DFT results

Formula, System, Functional, d(Al–N) at the TS (bond formed) [Å], d(C–In) at the TS (bond formed) [Å], "R(Al-C) in the transition-state geometry, bond broken [Å]", Lower bound on the imaginary frequency of the transition state [1/cm]
InN(10-10) surface without adsorbates, "reaction Al(CH3)3(g) → Al(CH3)2* + CH3* (dissociative adsorption; Al(CH3)2 goes to the N atom and CH3 to the In atom) at two top atoms that face each other across a trough (bare In and bare N), surface supercell of 1.61 nm²", r2SCAN+rVV10, 1.87, 2.26, 2.40, 41